DFT results

NbNi2Cu [P4/mmm], with the lattice vectors of NbIr2Cu / DFT (r2SCAN) / lowest Γ-point phonon frequency excluding acoustic modes (imaginary reported as negative) 96.22 cm⁻¹
HIrSSe [R3m] / DFT (PBEsol) / lowest Γ-point phonon frequency excluding acoustic modes (imaginary reported as negative) 217.1 cm⁻¹ / average ε_∞ 9.186 / static refractive index n(0) averaged over directions 3.031